When AgSn (space group P2_1/m, no. 11) is calculated with r2SCAN meta-GGA, the mean Bader charge (Ag) is -0.20 e and the mean Bader charge (Sn) is 0.20 e. We ran r2SCAN meta-GGA on Sr6Au5Sn (space group Immm, no. 71) and found that its mean Bader charge (Sr) is 1.36 e, its mean Bader charge (Au) is -1.33 e and its mean Bader charge (Sn) is -1.51 e. When YScCS (space group P63mc) is calculated with r2SCAN meta-GGA, the mean Bader charge (Y) is 1.85 e, the mean Bader charge (Sc) is 1.79 e, the mean Bader charge (C) is -2.22 e and the mean Bader charge (S) is -1.42 e. We ran r2SCAN meta-GGA on TiNbSbO6 (space group P-1) and found that its mean Bader charge (Ti) is 2.36 e, its mean Bader charge (Nb) is 2.88 e, its mean Bader charge (Sb) is 2.03 e and its mean Bader charge (O) is -1.21 e. When La3YN4 (space group P2/c) is calculated with r2SCAN meta-GGA, the mean Bader charge (La) is 1.80 e, the mean Bader charge (Y) is 1.98 e and the mean Bader charge (N) is -1.85 e. We ran r2SCAN meta-GGA on Nb2CuP (space group P2_1/m, no. 11) and found that its mean Bader charge (Nb) is 1.05 e, its mean Bader charge (Cu) is -0.74 e and its mean Bader charge (P) is -1.37 e. We ran r2SCAN+rVV10 on FrCeAgTe3 (space group P2_1/m, no. 11) and found that its mean Bader charge (Fr) is 0.79 e, its mean Bader charge (Ag) is 0.09 e, its mean Bader charge (Ce) is 1.68 e and its mean Bader charge (Te) is -0.85 e. We ran r2SCAN meta-GGA on Ca4Pt2AgAu (space group R-3m, no. 166) and found that its mean Bader charge (Ca) is 1.37 e, its mean Bader charge (Pt) is -1.69 e, its mean Bader charge (Ag) is -0.84 e and its mean Bader charge (Au) is -1.25 e. When FrNaFe2Cl8 (space group C2/m, no. 12) is calculated with r2SCAN+U+rVV10, the mean Bader charge (Fr) is 0.91 e, the mean Bader charge (Na) is 0.89 e, the mean Bader charge (Fe) is 1.62 e and the mean Bader charge (Cl) is -0.63 e. When LiMnSb (space group P4/nmm, no. 129) is calculated with r2SCAN meta-GGA, the mean Bader charge (Li) is 0.87 e, the mean Bader charge (Mn) is 0.74 e and the mean Bader charge (Sb) is -1.61 e. When Y3BC3 (space group P4/mmm) is calculated with r2SCAN meta-GGA, the mean Bader charge (Y) is 1.83 e, the mean Bader charge (B) is 1.63 e and the mean Bader charge (C) is -2.38 e. When Mg5Bi (space group Pmmn, no. 59) is calculated with r2SCAN meta-GGA, the mean Bader charge (Mg) is 0.52 e and the mean Bader charge (Bi) is -2.59 e. We ran r2SCAN meta-GGA on Zn3Ta14S24 (space group P1, no. 1) and found that its mean Bader charge (Zn) is 0.95 e, its mean Bader charge (Ta) is 1.61 e and its mean Bader charge (S) is -1.06 e. We ran r2SCAN meta-GGA on sodalite-type Na4Ga3Ge3O12(BH4) and found that its mean Bader charge (Na) is 0.89 e, its mean Bader charge (Ga) is 1.97 e, its mean Bader charge (Ge) is 2.49 e, its mean Bader charge (H) is -0.65 e, its mean Bader charge (B) is 1.73 e and its mean Bader charge (O) is -1.34 e. We ran r2SCAN+rVV10 on PaHIBr (space group R3m, no. 160) and found that its mean Bader charge (Pa) is 1.87 e, its mean Bader charge (H) is -0.62 e, its mean Bader charge (I) is -0.57 e and its mean Bader charge (Br) is -0.67 e. When HfMoAg (space group P4/nmm) is calculated with r2SCAN meta-GGA, the mean Bader charge (Hf) is 1.30 e, the mean Bader charge (Mo) is -0.60 e and the mean Bader charge (Ag) is -0.70 e. When Rb4CaPu3O8 (space group R-3m) is calculated with r2SCAN+U, the mean Bader charge (Rb) is 0.80 e, the mean Bader charge (Ca) is 1.56 e, the mean Bader charge (Pu) is 2.13 e and the mean Bader charge (O) is -1.40 e. When Ba3Au2P4 (space group C2/m, no. 12) is calculated with r2SCAN+rVV10, the mean Bader charge (Ba) is 1.29 e, the mean Bader charge (Au) is -0.58 e and the mean Bader charge (P) is -0.68 e. When CaY2In2 (space group P4/mbm, no. 127) is calculated with r2SCAN meta-GGA, the mean Bader charge (Ca) is 1.18 e, the mean Bader charge (Y) is 1.39 e and the mean Bader charge (In) is -1.98 e. When Cu4GaGe (space group Imma) is calculated with r2SCAN meta-GGA, the mean Bader charge (Cu) is -0.04 e, the mean Bader charge (Ga) is 0.18 e and the mean Bader charge (Ge) is -0.03 e. We ran r2SCAN+U on Sr2CuF6 (space group I4/mmm, no. 139) and found that its mean Bader charge (Sr) is 1.74 e, its mean Bader charge (Cu) is 1.42 e and its mean Bader charge (F) is -0.82 e. When BaSeS2 (space group P-42_1m, no. 113) is calculated with r2SCAN+rVV10, the mean Bader charge (Ba) is 1.48 e, the mean Bader charge (Se) is 0.08 e and the mean Bader charge (S) is -0.78 e. When AgMgPt2O6 (space group Cmmm, no. 65) is calculated with r2SCAN meta-GGA, the mean Bader charge (Ag) is 0.96 e, the mean Bader charge (Mg) is 1.77 e, the mean Bader charge (Pt) is 1.60 e and the mean Bader charge (O) is -0.99 e. We ran r2SCAN meta-GGA on Mg3ZnBi (space group P2_1/m, no. 11) and found that its mean Bader charge (Mg) is 1.44 e, its mean Bader charge (Zn) is -1.87 e and its mean Bader charge (Bi) is -2.44 e.